Compound & Space group & Case & Functional & Remark & Result \\
\hline
Cu(111) (clean surface) & - & reacted SiH3Cl (split into ClH2Si (on Cu) and H (on Cu)), 1.14 nm⁻² coverage & r2SCAN on r2SCAN+rVV10 geometries & other products may be lower & work function with the adsorbate present 4.84 eV \\
(001)-oriented SrVO3/P4mm-PbTiO3/SrVO3 heterostructure with SrO-terminated electrodes under short-circuit boundary conditions & - & tFE = 17 cation layers, TiO2-terminated, cubic perovskite SrVO3 strained to the FE lattice, sharp interfaces, single domain & r2SCAN+rVV10 & not checked against measurements & out-of-plane strain at the film center relative to bulk with the same in-plane lattice parameters -2.7 %; mean out-of-plane polar cation–anion off-centring in the bulk material 0.41 Å \\
In-doped anatase TiO2 with 4 In substituting for Ti and 2 oxygen vacancies per 8 formula units & - & lowest in energy of the arrangements tried, relaxed to σij = 0, C2/m space group, ideal anatase frame with a ≤ b, one domain, fixed-strain response at 0 K & r2SCAN+rVV10 with PBEsol's Born charges and ε∞ & this method missed its lab check; the anatase cell is partly reconstructed & effective k value along c over ±1 MV/cm 15.8; Pc(Ec = 1 MV/cm) − Pc(0) for a field along c 1.31 μC/cm2; c-axis energy storage density (ESD) at 1 MV/cm 0.65 J/cm³ \\
amorphous SiO2 with 4.1 OH per nm² & - & C atom (in a molecule with no bond to the surface; bonded to 3 H and Hf; C-Hf 2.27 Å) of intact adsorbed HfCp2Me2, coverage 0.69 per nm² & r2SCAN ΔSCF on r2SCAN+rVV10 geometries & not checked against measurements; one small patch, and a learned potential made the glass; the surface is metastable, as it has a lower form & core-level C 1s binding-energy shift (relative to C bonded to 3 H and Hf in gaseous HfCp2Me2) 0.17 eV; initial-state part of the C 1s shift (relative to C bonded to 3 H and Hf in gaseous HfCp2Me2) 0.75 eV; final-state (screening) part of the C 1s shift (relative to C bonded to 3 H and Hf in gaseous HfCp2Me2) -0.58 eV \\
gaseous Mn(CO)4⁺ & - & quintet, cation of: tetracarbonylmanganese & ωB97X-D3(BJ) & a ground state's spin is unsure & zero-point energy correction 0.791 eV \\
alpha-Al2O3 & #167 & indium incorporated on the aluminum sublattice, defect charge -2, In in a relaxed off-site position, scattering by free carriers excluded, 1e20 defects per cm³ & r2SCAN + T-matrix and Boltzmann transport & this method missed its lab check on dopants that give free carriers & average inverse relaxation time for phonon-defect scattering at 2 THz (mass term only) 1.0 ns⁻¹; average inverse relaxation time for phonon-defect scattering at 3 THz (mass term only) 8.7 ns⁻¹; average inverse relaxation time for phonon-defect scattering at 4 THz (mass term only) 75 ns⁻¹; average inverse relaxation time for phonon-defect scattering at 6 THz (mass term only) 160 ns⁻¹; average inverse relaxation time for phonon-defect scattering at 8 THz (mass term only) 79 ns⁻¹; average inverse relaxation time for phonon-defect scattering at 12 THz (mass term only) 42 ns⁻¹ \\
otherwise H-passivated Ge(110) surface & - & reaction SiH3CH3(g) → SiH3* + CH3* (dissociative adsorption) at two bonded surface atoms (bare Ge and bare Ge), 1.36 nm² slab cell & r2SCAN+rVV10 & not checked against measurements & E_ads before reaction (negative = bound) -0.42 eV; E_rxn (product vs. separated reactants) -1.51 eV \\
aqueous cleavage of the Ge-Si bond of GeH-Si at a corner of a ten-atom cage cut from silicon and capped with H, as on a (111) face, with Si elsewhere (a cluster model of SiGe) by F⁻ & - & 3 additional explicit H₂O, etchant at 1 mol L⁻¹, alternative pathway (direct, no adduct) rather than the lowest found & r2SCAN-D4/SMD//B3LYP-D4 & this method missed its lab check; rough, as a constrained structure stands in for a saddle; ωB97M-V's barriers for Ge and SiGe are far above those from measured etch rates & ΔG‡ at 25 °C (maximum rise in G from the reactants or any prior minimum) 170.1 kJ mol⁻¹ \\
one Hf atom on defect-free freestanding single-layer 1H-MoS2 & - & - & rev-vdW-DF2 on r2SCAN+rVV10 geometries & not checked against measurements; assumes that the spin changes freely; a lower state that displaces an atom of the sheet isn't counted & through-sheet diffusion barrier from the deepest site 2.58 eV \\
gas-phase reaction Al(CH3)3 + Si(OH)(CH3)(OSiH3)2 → Al(OSi(CH3)(OSiH3)2)(CH3)2 + CH4 & - & second reactant: a molecular model of a silanol beside a methyl; surface modeled: a low-k organosilicate & ωB97M-V//ωB97X-D3(BJ) & not checked against measurements; the new group bends back onto the metal, which a surface may not allow & ΔH_rxn at 298 K -180.2 kJ mol⁻¹; Gibbs free energy of the products relative to the reactants at 100 °C and 1 bar -155.9 kJ mol⁻¹; Gibbs free energy of the products relative to the reactants at 200 °C and 1 bar -149.7 kJ mol⁻¹; Gibbs free energy of the products relative to the reactants at 300 °C and 1 bar -143.4 kJ mol⁻¹; Gibbs free energy of the products relative to the reactants at 400 °C and 1 bar -137.0 kJ mol⁻¹ \\
a free-standing (-101) film of 8 cation layers cut from monoclinic (P21/c) HfO2 & - & with 1 × (O replaced by 2 F) on each face per 35 Å² cell & r2SCAN+rVV10 & not checked against measurements & surface energy σ (mean of both faces, relative to the crystal and free HF and H2O at 0 K) 0.52 J m⁻²; formation energy relative to bulk monoclinic P21/c and gas-phase HF and H2O at 0 K 140.3 meV per cation; reaction energy ΔEr of the pristine film with HF, releasing H2O, per O replaced by 2 F (negative if favourable) -2.883 eV; abs(E_vac(top face) − E_vac(bottom face)) 0.00 eV; shift in bulk-based ionization potential from the bare-slab value (averaged over both surfaces) 1.68 eV \\
a shorted capacitor of wurtzite Al0.67Sc0.33N (0001) between Rh-ended RhAl(001) electrodes & - & 8 cation planes thick, ordered alloy with zigzag chains of the rarer cation, CsCl-type RhAl strained to fit the film, abrupt single-domain model & RPBE on r2SCAN+rVV10 geometries & the same calculation in r2SCAN+rVV10 missed its lab check; the electrode is strained by up to 5.3%; includes any change in the interface's bonding & change in electron barrier height on polarisation reversal (pointing away from the electrode minus towards it) 0.87 eV \\
gaseous Y(SiH3)Cl2⁻ & - & doublet, anion of: dichloro(silyl)yttrium & ωB97X-D3(BJ) & - & Y partial atomic charge (Hirshfeld) 0.19 e; net charge on the silyl ligand from Hirshfeld analysis -0.42 e; Hirshfeld net atomic charge on each chlorine -0.38 e; integrated spin density on the Y atom (Hirshfeld partitioning) 0.92; Hirshfeld spin population on the SiH₃ ligand 0.05; per-atom Cl Hirshfeld spin population 0.02 \\
gaseous InMe3⁻ & - & doublet, anion of: trimethylindium (TMIn) & ωB97X-D3(BJ) & - & In partial atomic charge (Hirshfeld) 0.09 e; Hirshfeld charge on each CH3 ligand -0.36 e; integrated spin density on the In atom (Hirshfeld partitioning) 0.75; Hirshfeld spin population of each methyl group bound to the central atom 0.08 \\
bare Ru(0001) slab & - & reaction BuPO3H2 → O2P(OH)Bu* + H* (by O-H scission; BuPO3H2 = butylphosphonic acid), lateral cell area: 1.01 nm² & rev-vdW-DF2//r2SCAN+rVV10 & not checked against measurements & reaction energy from the separated reactants to the adsorbed products -2.42 eV \\
gas-phase reaction ScEt3 → ScHEt2 + C2H4 & - & - & ωB97M-V//PBE0-D3(BJ) & not checked against measurements & enthalpy of reaction at 298 K 115.1 kJ mol⁻¹; reaction Gibbs energy, ΔrG, at T = 298 K and p = 1 bar 71 kJ mol⁻¹; reaction Gibbs energy, ΔrG, at T = 500 K and p = 1 bar 40 kJ mol⁻¹; reaction Gibbs energy, ΔrG, at T = 700 K and p = 1 bar 9 kJ mol⁻¹ \\
4H-SiC & - & nickel incorporated on the silicon sublattice, 4H polytype, charge +1, spin 1/2, on the hexagonal site of Si, about Cs symmetry, nucleus: Si with 4 C at 1.87 to 1.89 Å, 3.13 Å from the atom with the most spin, mean of 2 alike & HSE06 & - & atomic spin population (Voronoi partitioning) 0.013 electrons; s-orbital spin population in the atom's PAW sphere 0.002 electrons; integrated p spin density inside the atomic PAW sphere 0.005 electrons; d-projected spin magnetization within the atom's PAW sphere 0.002 electrons \\
c-BP & - & hydrogen interstitial defect, charge state -1, free-carrier scattering neglected, defect concentration 1 × 10²⁰ cm⁻³, T = 300 K, RTA & HSE06 (partly with r2SCAN force constants) + T-matrix and Boltzmann transport & the same calculation in r2SCAN missed its lab check on dopants that give free carriers; from a small supercell, whose images affect the defect strongly & frequency at which the cumulative κL reaches 50% of its total 4.1 THz; phonon mean free path ℓ at which the normalised accumulated κ is 50% 1000 nm \\
gas-phase reaction SiCl(CH3)3 → SiCl(CH3)2 + CH3 & - & - & r2SCAN+rVV10//PBE0-D3(BJ) & not checked against measurements & enthalpy of reaction at 298 K 360.0 kJ mol⁻¹ \\
bare Pt(111) slab & - & inhibitor layer of aniline (bound by aniline → aniline*), lateral cell area: 1.67 nm² & optB88-vdW//r2SCAN+rVV10 & r2SCAN+rVV10 missed its lab check on layers' densities and losses & areal density at saturation (limit: no sites left, or further molecules bound more than 1.0 eV less strongly than the first) 1.8 molecules per nm² \\
AlN (wurtzite), La content 25% of all cation sites, adjacent basal planes filled in turn by La & - & relaxed lattice, Al36La12N48 simulation cell & r2SCAN+rVV10 & - & mean Bader charge on La atoms 1.61 e; mean Bader charge on Al atoms 2.49 e; mean Bader charge on N atoms -2.27 e \\
amorphous InGaZnO4 & - & O atom (bonded to 1 In and 2 Ga; 2.45 Å from the defect) at interstitial H (charge -1; as a hydroxyl; nearest metals In at 2.6 Å, Zn at 2.6 Å, Ga at 2.7 Å, Ga at 2.8 Å and In at 3.0 Å) & HSE06 on r2SCAN geometries & such values missed their lab check; a learned potential made the glass; metals trap two of the electrons, and in HSE06 such forms are almost never as stable as charge +1; includes a lasting rearrangement of the glass & oxygen-17 quadrupolar coupling C_Q 6.12 MHz \\
monoclinic (P21/c) ZrO2 with Ti on 12.5% of the cation sites & - & clamped to the polar phase's (111) plane at +2% biaxial strain, in its own lowest orientation, one quasi-random Zr28Ti4O64 cell & r2SCAN+rVV10 & - & mean BEC of Ti 5.24 e; mean BEC of Zr 5.37 e; mean BEC of O -2.68 e \\
In1 P1 & #216 & substitutional Be on the In site at the In-core 30° Shockley partial, Burgers vector 1/6⟨112⟩, line along ⟨110⟩, glide plane (111), core structure: glide set, with its core atoms paired along the line, one defect per 16.7 Å of line & HSE06 on r2SCAN geometries & the same calculation in r2SCAN missed its lab check in Si; includes the potential of a charged line, which depends on the cell & E_bind to the dislocation, positive when bound, EF at 65% of Eg from the valence band maximum, q_core = +1 and q_bulk = -1 0.85 eV; dislocation binding energy of the defect with charge -1, positive if attractive 0.01 eV \\
hydrogenated amorphous SiCN with 39 atomic percent hydrogen (simulated as Si36N22C28H54) & - & one Kr atom, at the bottleneck of one simulation cell, centered 1.69 Å from the nearest atom of the unperturbed glass, shortest guest–host contact Kr···H 2.72 Å & PBE0-D3(BJ) on r2SCAN+rVV10 geometries & not checked against measurements; the glass is a bond-switching model & permeation energy barrier ΔE_perm (top of the easiest pathway through the glass, with the free gas as zero) 0.29 eV; migration barrier from the lowest-energy site to the highest saddle point on the most favorable path through the glass 0.60 eV \\
the reaction CH3CH(CH3)NC(CH3)NC(CH2)CH3* → CH3C(CH2)NC(CH3)NC(CH3)CH3* + H* on Ni-terminated δ-Ni2Si(100) (axes b < a < c) & - & - & rev-vdW-DF2 & this method missed its lab check & reaction barrier measured from the adsorbed reactant 0.96 eV \\
ordered In0.75Al0.25As & #215 & cobalt incorporated on the indium sublattice, atomically ordered alloy, each species in equilibrium with its pure elemental phase & r2SCAN+rVV10 with HSE06 band edges & not checked against measurements & defect formation energy E^f for a mid-gap Fermi level 1.69 eV; ground-state defect charge for EF − EV = Eg/2 -1 e \\
HfO2/SiO2/(001) Si heterostructure & - & Si atom (bonded to 3 O at 1.63 to 1.65 Å and 1 Si at 2.41 Å; 1.4 Å from the defect's centre; 1.4 Å into the amorphous SiO2 from the SiO2/HfO2 interface nearest the channel's upper face) at an O vacancy (charge 0; 2.7 Å into the amorphous SiO2 from the SiO2/HfO2 interface nearest the channel's upper face) in a stack & HSE06 ΔSCF & atoms' shifts narrowly missed their lab check; one small model of the interface; the frozen core made Si's shifts 12% too large in test molecules & ΔEB(Si 2p) relative to the same atom in the defect-free system -0.68 eV \\
chlorine interstitial defect in a-In-Zn-O, In/Zn = 1/5 & - & three-coordinate chloride site when q = -1, r(Zn–Cl) = 2.38, 2.44 and 2.66 Å, EC − EF = 0, ½Cl2 reference state & r2SCAN & a learned potential made the glass; not checked against measurements; one site in one model; includes a lasting rearrangement of the glass & defect formation energy E^f[X^q] for q = -1 -0.58 eV \\
reaction CH* → C* + H* on Al/Sc-terminated Al3Sc(111) precovered with 14.6 N per nm² & - & simulation cell of 1.16 nm² in the surface plane & optB88-vdW//rev-vdW-DF2 & the same calculation in rev-vdW-DF2 missed its lab check on clean surfaces' barriers; the surface itself rearranges; the layer rearranges into a lower form than its reference; the layer has a lower arrangement that the search missed; the barrier may be too high, as the path starts above the reactants' lowest state; counts from the reactant's rearranged layer; may include a further rebuilding of the surface & reaction barrier measured from the adsorbed reactant 1.90 eV \\
Al,Sc-codoped polar orthorhombic (Pca2_1) HfO2 with Al on 6.25% and Sc on 6.25% of the cation sites and compensating vacancies on 3.12% of the O sites & - & zero pressure, one Hf28Al2Sc2O62 SQS & LDA & not checked against measurements; the polar phase is strongly distorted; uncertain, as one strain is very soft & VRH bulk modulus 212 GPa; VRH shear modulus 85 GPa \\
W adatom on a free-standing 1H-WSe2 monolayer with two neighbouring V_Se2 column vacancies, top and bottom Se missing in each & - & - & RPBE on r2SCAN+rVV10 geometries & not checked against measurements; leaving the opening costs more & out-of-plane migration barrier through the layer from the landing site 1.25 eV \\